## pristine (100) surface of TiN, reaction MoCl5 → MoCl4* + Cl* at a full inhibitor layer of benzenethiol (bound by PhSH → C6H5S* + ½ H2; 2.8 per nm²), simulation cell cross-section 1.78 nm²
r2SCAN+rVV10 results
remark: not checked against measurements; a lower path may exist; the inhibitors move aside, over an unknown barrier; the top may be a constrained point on the way into the layer
transition-state energy (relative to the separated reactants): -0.83 eV
shift of the transition-state energy by the inhibitor (inhibited less uninhibited surface, each at its best site): 4.80 eV

## hydroxylated monoclinic HfO2(-111), with 2.3 terminal OH and 2.3 bridging OH per nm², reaction O-H* + Hf(NMe2)4 → O-Hf(NMe2)3* + HNMe2 (Hf(NMe2)4 = tetrakis(dimethylamido)hafnium) at a full inhibitor layer of aniline (bound by aniline + OH* → C6H6N* + H2O; 4.6 per nm²), less one molecule per cell,, 1.31 nm² cell
r2SCAN+rVV10 results
remark: not checked against measurements; a higher saddle may lie on the way; from a constrained structure, not a true saddle
transition-state energy (relative to the separated reactants): 2.71 eV
activation barrier (from the adsorbed state): 3.46 eV
shift of the transition-state energy by the inhibitor (inhibited less uninhibited surface, each at its best site): 5.56 eV